Simulation summary

We ran r2SCAN on Pb2V2O5(SeO3)2 (space group P-1) and found that its CBM effective mass is 9.40 m0.

When Zr4AlC2P (space group P-6m2) is calculated with r2SCAN, the interband contribution to ε2 at 0.5 eV is 14, the interband contribution to ε2 at 0.75 eV is 16, the interband contribution to ε2 at 1 eV is 15, the interband contribution to ε2 at 1.25 eV is 19, the interband contribution to ε2 at 1.5 eV is 18 and the interband contribution to ε2 at 2 eV is 16.